Calculated properties

| crystal | symmetry | case | method | remark | formation enthalpy [eV] |
|---|---|---|---|---|---|
| TiWCo8Al2 | P3m1 | neutral missing Co atom (VCo) (site 1 of 4), relative to the pure elements, supercell of 36 atoms | PBEsol | - | 1.57 |
| ordered InAs0.875Sb0.125 | R3 | neutral As antisite on the In site (AsIn) (site 1 of 4), relative to the pure elements, supercell of 32 atoms | HSE06 | doubtful: it includes the strain energy of another functional's geometry | 1.26 |
| YRuAl11 | P-1 | neutral missing Al atom (VAl) (next to 12 Al, 1 Ru and 1 Y), relative to the pure elements, supercell of 26 atoms | r2SCAN | - | 0.85 |
| ordered Sn0.125Ge0.875Se0.875Te0.125 | Pmm2 | neutral missing Se atom (VSe) (site 1 of 5), relative to the pure elements, supercell of 32 atoms | PBEsol | doubtful: the cell's symmetry or starting geometry may have kept it from a lower structure | 2.68 |